{"formula": "In2Ga3AsSb4", "sg": "#44", "case": "(010) facet, film thickness 8.8 Å", "xc": "DFT (r2SCAN)", "mean nearest-neighbour distance [angstrom]": 2.645, "extent of the slab's atomic coordinates along the surface normal [angstrom]": 7.366, "min. internuclear distance [angstrom]": 2.538}
{"formula": "BaLa2Co", "sg": "R-3m", "case": "(11-20) surface, 6.0 Å film", "xc": "DFT (r2SCAN)", "mean nearest-neighbour distance [angstrom]": 2.837, "extent of the slab's atomic coordinates along the surface normal [angstrom]": 5.381, "min. internuclear distance [angstrom]": 2.207}